First-principles data

HSE06 run on elemental silicon, vacancy–Zn complex (V_{Si}–Zn_{Si}), charge -2, spin 1, about C3v symmetry, nucleus: Si with 4 Si at 2.36 to 2.37 Å, 3.98 Å from the atom with the most spin, mean of 6 alike (remark: rough, as it's sensitive to the k-mesh; the isotropic part lacks core polarization) finished: ²⁹Si principal hyperfine coupling constant (smallest in magnitude) = -9.77 MHz, intermediate-magnitude principal value of the ²⁹Si hyperfine tensor = -10.1 MHz, largest-magnitude principal component of A(²⁹Si) = -15.6 MHz